1. KPrTe4 (P4/nbm): PBEsol mean density of states in a window of roughly ±0.4 eV centred on EF 1.095 states/eV per atom, largest on-site spin moment 2.050 μB
2. GaIn3P4 (R3m), Tl(In) defect (site 2 of 6), 1/18 substitution: r2SCAN a-axis lattice constant 4.100 angstrom, lattice parameter c 80.60 angstrom, ⟨d⟩ from the doped site to its 4 NNs 2.581 angstrom, atomic volume change ΔΩ/Ω0 0.275 %